First-principles data

alpha-alumina, Hf replacing Al complexed with Mg replacing Al, charge +1, spin 1/2, about C1 symmetry, nucleus: Mg with 6 O at 1.89 to 2.36 Å, part of the defect, 2.36 Å from the atom with the most spin | HSE06 hybrid DFT (remark: the isotropic part lacks core polarization) | isotropic HFCC of magnesium-25 2.02 MHz | anisotropic ²⁵Mg hyperfine coupling constant b (A∥ = a + 2b) -0.40 MHz
reaction Ru(dmbd)(CO)3* → Ru(CH3C(CH2)C(CH2)CH2)(CO)3* + H* on Al-terminated RuAl(100) precovered with 4.3 C2H5 per nm², 1.61 nm² cell, dmbd: 2,3-dimethylbutadiene | r2SCAN+rVV10//rev-vdW-DF2 (remark: the same calculation in rev-vdW-DF2 missed its lab check on clean surfaces' barriers) | activation barrier relative to the adsorbed reactant 1.89 eV | transition-state energy relative to the gas-phase reactant 1.23 eV
gaseous MnCl(CO)3, name: tricarbonylchloromanganese | CCSD(T)//ωB97X-D3(BJ) (remark: not checked against measurements; a large triples correction) | first adiabatic ionization energy 7.26 eV
Co (cobalt) (Fm-3m), pure shear stress on the (111) plane in the [-1-12] direction | GGA-PBEsol | lowest Christoffel eigenvalue ρv² over all propagation directions at 14% shear strain 11.1 GPa
(111) surface of CdF₂, reaction Cd* + 2 F* + 2 Hacac(g) → Cd vacancy + Cd(acac)2(g) + 2 HF(g) at a top Cd atom (originally bonded to 7 F), cell area 1.50 nm² | HSE06-D3(BJ)//r2SCAN+rVV10 (remark: r2SCAN+rVV10 missed its lab check on which materials etch) | overall reaction energy, normalised to the number of atoms removed 3.37 eV
4H-silicon carbide, S replacing C complexed with the Si vacancy, hk configuration, Si(h) and C(k) sites, total magnetic moment 1 μ_B for q = +1 and 2 μ_B for q = 0 | r2SCAN meta-GGA (remark: the spin is unsure; may be a broken-symmetry spin state; such values missed their lab check) | lattice relaxation energy in charge state +1, starting from the relaxed structure of charge state 0 0.28 eV | Huang-Rhys parameter for charge state +1, from the relaxed geometry of charge state 0 4.4 | energy of the effective phonon mode at charge +1, 1D configuration coordinate for the +1/0 transition 53 meV | lattice relaxation energy in charge state 0, starting from the relaxed structure of charge state +1 0.25 eV | Huang-Rhys parameter for charge state 0, from the relaxed geometry of charge state +1 4.0 | energy of the effective phonon mode at charge 0, 1D configuration coordinate for the +1/0 transition 50 meV
baddeleyite-type hafnium oxide, La replacing Hf complexed with Li in an interstitial position, charge +2, spin 1, about C1 symmetry, nucleus: Hf with 7 O at 2.01 to 2.38 Å and 1 Li at 2.78 Å, 3.96 Å from the atom with the most spin | PBEsol on HSE06 geometries | site spin magnetisation (Voronoi-cell integration) -0.009 electrons
polar orthorhombic (Pca21) Hf0.25Zr0.75O2 with Mg on 6.25% of the cation sites and compensating vacancies on 3.12% of the O sites, stress-free, one quasi-random Zr23Hf7Mg2O62 cell, single domain, axis 1 the long one and 3 along the polarization as counted from fluorite | HSE06 hybrid DFT (remark: not checked against measurements) | piezoelectric modulus e33 -0.66 C/m² | piezoelectric modulus e31 -0.98 C/m² | piezoelectric modulus e32 -1.14 C/m² | piezoelectric modulus e15 -0.07 C/m² | piezoelectric modulus e24 0.61 C/m²
reaction SiH₄(a) + F(a) → SiH₃(a) + HF(a) on Si-terminated (112) tetragonal WSi₂ precovered to 16.9 F per nm², A = 1.24 nm² | harmonic transition-state theory on rev-vdW-DF2 (remark: this method missed its lab check on clean surfaces' barriers; the surface itself rearranges; the layer rearranges into a lower form than its reference; the layer has a lower arrangement that the search missed; the layer rearranges into a higher form than its reference, and a lower one may exist; may include a further rebuilding of the surface) | log10 k_fwd (s⁻¹ per site, unit coverages) at 200 °C -13.9 | log10 k_fwd (s⁻¹ per site, unit coverages) at 300 °C -9.6 | log10 k_fwd (s⁻¹ per site, unit coverages) at 400 °C -6.6
amorphous ternary oxide containing indium and zinc in a mole ratio of 1 to 5, O atom (bonded to 1 In and 3 Zn; 3.69 Å from the defect) at two interstitial H from a split H2 (charge 0; as one H on metal and a hydroxyl; the metals nearest to either H are Zn at 1.6 Å, Zn at 2.4 Å, Zn at 2.5 Å, In at 2.6 Å and In at 2.7 Å) | r2SCAN meta-GGA (remark: such values missed their lab check; a learned potential made the glass; includes a lasting rearrangement of the glass) | ¹⁷O NMR quadrupolar coupling parameter C_Q 4.16 MHz | EFG asymmetry parameter η 0.58
amorphous oxide with a metal composition of In:Ga:Zn = 2:1:2, O atom (bonded to 1 In, 1 Ga and 1 Zn at 1.83 to 2.25 Å), no defects, quench #7 | r2SCAN with semicore states (remark: such values missed their lab check; a learned potential made the glass) | ¹⁷O NMR quadrupolar coupling parameter C_Q 5.80 MHz
clean (10-10) facet of wurtzite-structure ZnO, ligand transfer O* + SiF4 → O-SiF3* + F*, which hands F to a top Zn atom (originally bonded to 3 O), cell area 1.34 nm² | RPBE//r2SCAN+rVV10 (remark: not checked against measurements; a higher saddle may lie on the way; the saddle covers only a later part of the step) | ΔE‡ relative to the adsorbed state 0.37 eV | transition-state energy vs. reactants at infinite separation -0.36 eV
amorphous Ga-Zn oxide (Ga:Zn = 1:2), H atom (neighbours Zn at 1.60 Å (which has 4 O), Zn at 1.97 Å (4 O); nearest O at 2.40 and 2.69 Å) at interstitial H (charge -1; as H on metal; nearest metals Zn at 1.6 Å, Zn at 2.0 Å, Zn at 2.4 Å, Ga at 2.5 Å and Ga at 2.9 Å) | r2SCAN meta-GGA (remark: such values missed their lab check, which had only other elements; a learned potential made the glass; usually not the lowest form at this charge; includes a lasting rearrangement of the glass) | ²H C_Q 0.055 MHz | EFG asymmetry parameter η 0.30
clean GaAs(110), etch step (*AsH)(*Br)2GaBr → the surface without it + GaBr3(g) (GaBr3 leaving; once the site has reacted with 3 HBr), in-plane cell area of 1.35 nm² | HSE06-D3(BJ)//r2SCAN+rVV10 (remark: not checked against measurements) | reaction energy ΔE with the products at infinite separation 1.72 eV
InP (indium phosphide) (F-43m), substitutional Fe on the In site at the P-core 30° Shockley partial, Burgers vector 1/6⟨112⟩, line along ⟨110⟩, glide plane (111), core structure: glide set, with its core atoms paired along the line, one defect per 16.7 Å of line | dielectric-dependent r2SCAN hybrid on r2SCAN geometries (remark: the same calculation in r2SCAN missed its lab check in Si; includes the potential of a charged line, which depends on the cell) | binding energy to the dislocation in charge state -1 (positive = attractive) 0.35 eV
amorphous In-Ga-Zn oxide (In:Ga:Zn = 3:1:1), O atom (bonded to 2 In, 1 Ga and 1 Zn; 3.38 Å from the defect) at an O vacancy with one H 2.1 Å away (charge -1; as H on metal; the missing O was bonded to 1 In and 3 Zn; the metals nearest to the vacant site are Zn at 1.6 Å, Zn at 1.9 Å, In at 2.0 Å, Zn at 2.7 Å and Zn at 3.3 Å) | r2SCAN meta-GGA (remark: such values missed their lab check; a learned potential made the glass; it may ionize in a larger cell; metals trap two of the electrons, and in HSE06 such forms are almost never as stable as charge +1) | ¹⁷O NMR quadrupolar coupling parameter C_Q -2.28 MHz | EFG asymmetry parameter η 0.75
pristine In₀.₅Ga₀.₅As(110), As atom (bonded to 3 H, and to Ga of the surface) of intact adsorbed AsH3, adsorption density 0.69 nm⁻² | r2SCAN ΔSCF on r2SCAN+rVV10 geometries (remark: not checked against measurements; the alloy is an ordered stand-in) | As 3d5/2 CLS relative to As coordinated to 3 H in an isolated AsH₃ molecule -0.94 eV | As 3d5/2 binding-energy shift excluding final-state relaxation, relative to As coordinated to 3 H in gaseous AsH₃ 1.56 eV | screening contribution to the As 3d5/2 binding energy shift with respect to As bound to 3 H atoms in gaseous AsH₃ -2.50 eV
amorphous ternary oxide containing indium and gallium in a mole ratio of 1 to 2, O atom (bonded to 3 Ga; 3.56 Å from the defect) at interstitial H (charge -1; as H on metal; nearest metals In at 1.9 Å, In at 2.0 Å, Ga at 3.2 Å, Ga at 3.2 Å and In at 3.5 Å) | LAK on r2SCAN geometries (remark: such values missed their lab check; a learned potential made the glass; usually not the lowest form at this charge; includes a lasting rearrangement of the glass) | ¹⁷O NMR quadrupolar coupling parameter C_Q 4.61 MHz
MoSi2 (I4/mmm), Cr migration by the interstitial mechanism | PBEsol on r2SCAN geometries (remark: not checked against measurements; may not be converged with the cell's size) | formation energy of the highest transition state for Cr migration, referenced to bulk Cr 6.89 eV
gas-phase dissociative ionization e⁻ + SbMe2(OSiMe3) → SbMe(OSiMe3) + CH3⁺ + 2 e⁻ | B2GP-PLYP-D3(BJ)//ωB97X-D3(BJ) (remark: not checked against measurements) | thermodynamic energy threshold E_thr at 0 K 12.24 eV
B1 magnesium oxide, Li replacing Mg, M_tot = 1 μ_B at q = 0, M_tot = 0 μ_B at q = -1 | HISS + one-dimensional multiphonon theory with HSE06 coupling (remark: from an extrapolated curve; near or past the s-wave limit, so it only shows fast capture; such values missed their lab check badly, and real capture can be far faster) | σ_p (direct multiphonon, 300 K, q = -1) 2.4e-13 cm²
InGaZnO₄ in a low-density amorphous state at 5.53 g/cm³, O atom (of a hydroxyl; neighbours Zn at 2.03 Å (which has 4 O), Zn at 2.05 Å (4 O), In at 2.47 Å (6 O); H at 0.968 Å; 0.97 Å from the defect) at interstitial H (charge +1; as a hydroxyl; nearest metals Zn at 2.5 Å, Zn at 2.5 Å, In at 2.8 Å, Zn at 3.4 Å and In at 3.5 Å) | r2SCAN with a full core hole (remark: such values missed their lab check; a learned potential made the glass) | O K-edge XAS onset shift vs. the same atom in the defect-free structure 1.59 eV | shift of the intensity-weighted mean energy of the O K-edge absorption vs. the same atom with the defect absent 0.75 eV
amorphous ternary oxide containing indium and zinc in a mole ratio of 2 to 1, O atom (bonded to 2 In and 1 Zn; 2.98 Å from the defect) at an O vacancy holding one H (charge -1; as H on metal; the missing O was bonded to 3 In; nearest metals In at 1.7 Å, In at 2.3 Å, In at 2.5 Å, In at 3.0 Å and In at 3.0 Å) | LAK on r2SCAN geometries (remark: such values missed their lab check; a learned potential made the glass; the structure isn't a minimum in HSE06; it may ionize in a larger cell; metals trap two of the electrons, and in HSE06 such forms are almost never as stable as charge +1) | ¹⁷O NMR quadrupolar coupling parameter C_Q 4.23 MHz
Zr₂Al₂O₇ glass, reaction Zr-O + HBr → Zr-Br + H-O of one molecule with one Zr-O bond, for cleavage of one typical Zr–O bond of length 2.19 Å, Zr center bound to 7 O, departing O bound to 1 Al and 3 Zr, angles at O of 101°, 105° and 114° to the bond | rev-vdW-DF2 on r2SCAN+rVV10 geometries (remark: not checked against measurements; a learned potential made the glass; other bonds change too; the search is unsure in glasses with a metal) | energy of the molecular precursor state relative to the gas-phase molecule plus the empty glass 4.13 eV